DFT results

PBE gives Mn3N2 in I4/mmm, tetragonal a magnetic moment of 0.00 μB per atom.

r²SCAN+rVV10 gives ThCI in C2/m, monoclinic a magnetic moment of 0.00 μB per atom.

r2SCAN gives brannerite-type CuV2O6 in C2/m, monoclinic a formation energy of -2.12 eV per atom.

r2SCAN predicts that Hf2Pd3 in P4/mmm, tetragonal has a volume of 18.0 Å³ per atom.

r2SCAN predicts that RbBaNb2S6 in P-3m1, trigonal has a volume of 24.8 Å³ per atom.

r2SCAN predicts that Mg2ScCr3Se8 in R-3m, rhombohedral has a largest atomic moment of 2.95 μB, a magnetisation of 0.00 T and a lead of parallel spins over the best other order of -2 meV per magnetic atom.

r2SCAN gives Na2MnSnSe4 in I-4 a density of 3.81 g/cm³, an energy above competing phases of 0 meV/atom and a cohesive energy of 3.28 eV/atom.

HSE06 predicts that Na2CaSc2O5 in Cm, monoclinic has a formation energy of -2.94 eV per atom.